{"formula": "Al1 N1", "case": "Cr_Al defect, q = -2, S = 5/2, approximately C_3v symmetry", "xc": "PBEsol on HSE06 geometries", "spin population summed over all Al atoms [electrons]": 0.46, "spin population summed over all Cr atoms [electrons]": 4.00, "spin population summed over all N atoms [electrons]": 0.54}
{"formula": "alpha-Al2O3", "case": "N_O-Ca_Al associate, -1 charge state, S = 1/2, symmetry close to C1", "xc": "r2SCAN on HSE06 geometries", "spin population summed over all Al atoms [electrons]": 0.00, "spin population summed over all Ca atoms [electrons]": 0.03, "spin population summed over all N atoms [electrons]": 0.84, "spin population summed over all O atoms [electrons]": 0.13}